Calculated properties

## film of WTe2 (001) on LaYO3 (001)
r2SCAN+rVV10 with HSE06 band edges results
remark: this method failed a lab check: a barrier's change between two metals on one substrate
Schottky barrier to the conduction band: 4.90 eV
Schottky barrier to the valence band: 1.46 eV